First-principles data

Calculations on Bi2Sb3GaTe9 in Cm with rVV10 yield a ΔEf of -0.15 eV atom⁻¹. Calculations on Cd4Sn2Se3S5 in Pm with PET-MAD-S 1.6 (machine-learned potential) yield a ΔEf of -0.65 eV atom⁻¹. With PET-OMat-S (machine-learned potential), we obtain for MnFe2Co4Pd2 in P3m1 a ΔEf of 0.09 eV atom⁻¹. Calculations on Y₃PdAl₃Si₂ in P-62m with DFT-PBEsol yield a ΔEf of -0.85 eV atom⁻¹.